First-principles data

rev-vdW-DF2 run on In substituting for one W atom in the first layer of the W(100) surface (remark: this method missed its lab check on pure metals) finished: substitution energy (In taken from gaseous InH3 minus 3/2 H2, W returned to solid W) = -3.61 eV, segregation energy (from the like site 4.6 Å deep, negative if this site is favored) = -3.76 eV